## lithiotantite (LiTa3O8)
HSE results
computed bandgap: 5.30 eV

## AlVO4 (Cmcm), (110) surface, 9.1 Å film
TASK results
electron affinity (EA): 6.21 eV

## trigonal Cd3Zn3SSe5 (P3m1), neutral V_Cd (site 3 of 3), calculated in a cell of 36 atoms
r²SCAN results
remark: doubtful: the moment doesn't fit the electron count, so bands are partly filled on this k-mesh
cell spin magnetic moment: 1.22 Bohr magnetons
maximum local spin moment: 0.156 Bohr magnetons

## cubic Hf2CuGa (Fm-3m)
HSE results
remark: doubtful: it includes the strain energy of another functional's geometry
ΔE_f: -0.29 eV/atom

## Ba3PtO4 (I4/mmm), neutral Pt vacancy, 32-atom cell, from the pure elements
DFT-LDA results
remark: doubtful: it includes the strain energy of another functional's geometry
formation enthalpy: 2.08 eV

## NaPS3 (P21/m), As substituting for S (site 3 of 5), 1 in 24
r²SCAN results
cell spin magnetic moment: 1 Bohr magnetons
maximum local spin moment: 0.336 Bohr magnetons

## cubic HfRuFeGa (F-43m)
r²SCAN results
average DOS within approximately ±0.4 eV of the Fermi level: 0.878 states/eV per atom
spin polarisation in the vicinity of the Fermi level: -78.46 %
maximum local spin moment: 1.363 Bohr magnetons

## tetragonal Cs2TaSI5 (I4mm)
GW (G0W0@r2SCAN) results
computed largest energy gap near the Fermi level: 2.581 eV
computed energy gap between occupied and unoccupied states: 2.581 eV

## (100)-oriented tetragonal CaMgCu surface (P4/nmm), 4.2 Å thick
GGA-PBEsol results
remark: doubtful
average DOS within approximately ±0.2 eV of the Fermi level: 0.508 states/eV per atom

## monoclinic ScNbO4 (scandium orthoniobate) (C2/c)
r²SCAN results
ΔE_f: -3.34 eV/atom

## tetragonal Zr2Sb (I4/mmm), neutral V_Zr (5-fold site), Zr-rich environment, 30 atoms per supercell
DFT-LDA results
remark: doubtful: it includes the strain energy of another functional's geometry
formation enthalpy: 2.19 eV

## rhombohedral antimony tritelluride, Ni_Sb, 1/14 substitution
r2SCAN+rVV10 results
remark: doubtful: the moment doesn't fit the electron count, so bands are partly filled on this k-mesh
cell spin magnetic moment: 1.746 Bohr magnetons
maximum local spin moment: 1.188 Bohr magnetons